Simulation summary

DFT-r2SCAN run on TiFeH4 (Cmcm) finished: formation energy from the elements = -0.12 eV/atom
r²SCAN+U run on Mg3Al2O6 (C2/m) finished: atomic volume = 9.2 Å3/atom
r²SCAN+rVV10 run on Na2CeCl6 (R-3) finished: magnetic moment per atom = 0.00 μ_B/atom
DFT-HSE06 run on Cs2LiAuCl6 (I4/mmm) finished: calculated minimum direct energy gap = 2.50 eV
DFT-PBE run on Ni2Zr3Ta2O13 (Cm) finished: maximum atomic magnetic moment μ_max = 1.32 μB, Js = 0.05 T, spin polarization ratio at the Fermi energy (absolute value) = 6 %, energy gain of the FM state over the most stable alternative spin configuration = -27 meV per magnetic atom
r²SCAN+rVV10 run on La2CdTe4 (I-42d) finished: crystal density = 6.68 g cm⁻³, formation energy with respect to competing phases = 105 meV atom⁻¹, cohesive energy per atom = 4.22 eV/atom
DFT-PBE run on SrAgSi (P-6m2) finished: atomic volume = 25.4 Å3/atom
DFT-r2SCAN run on Fe2Se3 (Pmmn) finished: magnetic moment per atom = 0.00 μ_B/atom
DFT-r2SCAN run on LiReMn2H6 (Fm-3m) finished: calculated Eg = 2.29 eV
optB86b-vdW run on LiHCl2 (Cm) finished: formation energy from the elements = -1.28 eV/atom
r²SCAN+U run on Y2MnFeO6 (P31m) finished: transport spin polarization for the optimal current direction = 0.0 %, largest altermagnetic splitting between spin-up and spin-down bands = 0.00 eV, average AM spin splitting = 0.000 eV
DFT-r2SCAN run on LiRh2In (Fm-3m) finished: formation energy from the elements = -0.34 eV/atom